Computed values

Formula  Symmetry  Method  Bulk modulus [GPa]
Mg₄Pt₂Ga₃  C2/m  DFT (PBEsol)  80
SiGeS₄  I4₁/a  rev-vdW-DF2  34
Na2CdTiO4  I-4  DFT (PBEsol)  65
BaCa₃O₄  Pm-3m  DFT (PBEsol)  99
W₂Au₁₀ZnPd₃  Amm2  MACE-MPA-0 (machine-learned potential)  142
VFe₂SnPb₂  Amm2  PET-OMat-S (machine-learned potential)  68
La₂Cr₂CSi₂  I4/mmm  DFT (PBEsol)  63
Cu₂CdO₄  Fd-3m  SevenNet-l3i5 (machine-learned potential)  139
Na₃MoO₃F₃  R3  CHGNet 0.3.0 (machine-learned potential)  38
Rb₂Na₃Br₅  C2/m  DFT (PBEsol)  17
LaAu₄  I4/mmm  PET-OMat-S (machine-learned potential)  95
Fe4Ni3Pt  I4/mmm  EAM (force field)  159